First-principles data

With Stillinger-Weber (force field), we obtain for Cd5SeTe4 (Imm2) an average volume per atom of 32.6 Å³/atom.
With LDA, we obtain for CoIn (Pm-3m) an average volume per atom of 14.1 Å³/atom.
With mBJ, we obtain for B4P2AsSb (P-4m2) a hole effective mass mh* harmonically averaged over directions of 0.285 m₀.
Calculations on BiIn2SbS6 (Pmn21) with MACE-MPA-0 (machine-learned potential) yield an E_form of -0.44 eV per atom.
With MN12-SX, we obtain for VSbO5 (P4/nmm) a calculated minimum direct energy gap of 4.140 eV.
Calculations on InCuSb (P3m1) with PBEsol yield a Debye temperature from elastic constants of 167.1 K.
With N12, we obtain for MgHg4STe4 (Imm2) an E_form of -0.27 eV per atom.
With HSE06, we obtain for BiZr2Sb (R3m) (-0.75% strain applied along the [0001] axis) a calculated band gap of 0.00 eV.